Computed values

[r²SCAN] GaVFe2 (Fm-3m): formation energy from the elements = -0.2 eV/atom